DFT results

compound  symmetry  functional  result
monoclinic Br₄Cl₂HfTl₂  C2/m  r2SCAN+rVV10  first-neighbor distance r(Hf–Cl) 2.43 Å; first-neighbor distance r(Hf–Br) 2.61 Å; first-neighbor distance r(Tl–Cl) 3.25 Å
rhombohedral CrRe₃Sc₂  R3̄m  r²SCAN  closest Re–Re contact distance 2.60 Å; first-neighbor distance r(Cr–Re) 2.63 Å; first-neighbor distance r(Sc–Cr) 3.05 Å
monoclinic Cl₄Ga₂I₄Pt  C2/m  r2SCAN+rVV10  first-neighbor distance r(Ga–Cl) 2.14 Å; first-neighbor distance r(Pt–I) 2.61 Å
Sc6SbP2Se3  C2/m  r²SCAN  first-neighbor distance r(Sc–P) 2.60 Å; first-neighbor distance r(Sc–Se) 2.69 Å; first-neighbor distance r(Sc–Sb) 2.81 Å
tetragonal AgCa₂Ir₃Sn₄  P4̄m2  r²SCAN  first-neighbor distance r(Ir–Sn) 2.59 Å; first-neighbor distance r(Ag–Sn) 2.69 Å; first-neighbor distance r(Ca–Ir) 3.41 Å
Hf7Co3  P63mc  r²SCAN  first-neighbor distance r(Hf–Co) 2.51 Å
monoclinic As₂O₇Ti  P2₁/c  r²SCAN  first-neighbor distance r(As–O) 1.66 Å; first-neighbor distance r(Ti–O) 1.92 Å
orthorhombic Cu₇LaZn₅  Imm2  r²SCAN  closest Zn–Zn contact distance 2.40 Å; closest Cu–Cu contact distance 2.46 Å; first-neighbor distance r(Cu–Zn) 2.49 Å; first-neighbor distance r(La–Cu) 3.12 Å
Sc4PtC2  Cmcm  r²SCAN  first-neighbor distance r(Sc–C) 2.28 Å; first-neighbor distance r(Sc–Pt) 2.66 Å
Hf4SbAs2P  P-6m2  r²SCAN  first-neighbor distance r(Hf–As) 2.64 Å; first-neighbor distance r(Hf–P) 2.72 Å; first-neighbor distance r(Hf–Sb) 2.91 Å
orthorhombic S₂SrZn  Pnma  r²SCAN  first-neighbor distance r(Zn–S) 2.24 Å; first-neighbor distance r(Sr–S) 2.95 Å
triclinic AuI₄KO₁₂  P1  r²SCAN  first-neighbor distance r(I–O) 1.79 Å; first-neighbor distance r(Au–O) 1.98 Å; first-neighbor distance r(K–O) 2.75 Å
monoclinic As₂S₃Sc₆Te  C2/m  r²SCAN  first-neighbor distance r(Sc–S) 2.54 Å; first-neighbor distance r(Sc–As) 2.70 Å; first-neighbor distance r(Sc–Te) 2.89 Å
hexagonal Mn₂Ni₃Si  P6₃/mmc  r²SCAN  first-neighbor distance r(Ni–Si) 2.30 Å; first-neighbor distance r(Mn–Ni) 2.66 Å
tetragonal FeMn₂  I4/mmm  r²SCAN  closest Fe–Fe contact distance 2.67 Å; closest Mn–Mn contact distance 2.67 Å
hexagonal CaHgPb  P6₃/mmc  r²SCAN  first-neighbor distance r(Hg–Pb) 2.87 Å; first-neighbor distance r(Ca–Pb) 3.50 Å